Simulation summary

D019 MoCo3 (P63/mmc) / AM05 / DOS within ~0.4 eV of EF 0.983 states/eV per atom / spin polarization near the Fermi level -3.55 % / max. atomic spin moment ms 0.340 Bohr magnetons
CoAu3Cu2Sn6 (C2/m) / PBEsol / bulk modulus B0 97 GPa
Cr2Al intermetallic (No. 164), (10-10) face, 14.1 Å film / HSE06 / computed band gap Eg 0.00 eV
calcium bismuth titanium oxide (CaBi2TiO6) (No. 146), Sn atom occupying a Bi lattice site (3-fold site), 1 in 6 / PBEsol / energy of substitution 0.46 eV
barium gallium oxide (BaGa4O7) (No. 15), N atom occupying an O lattice site (site 3 of 4), 1 in 14 / r2SCAN+D4 / net spin magnetic moment per cell 1 Bohr magnetons / max. atomic spin moment ms 0.686 Bohr magnetons
calcium iridium germanide (Ca3Ir4Ge4) (No. 217) / optB88-vdW / DOS within ~0.4 eV of EF 0.422 states/eV per atom
WCo5Pt6 intermetallic (No. 65), (010) face, 17.0 Å film / PBEsol / γ_surf 2.53 J/m2
ordered Zr0.25Ti0.75N (No. 139), (100) face, 6.5 Å film / r²SCAN / workfunction 2.54 eV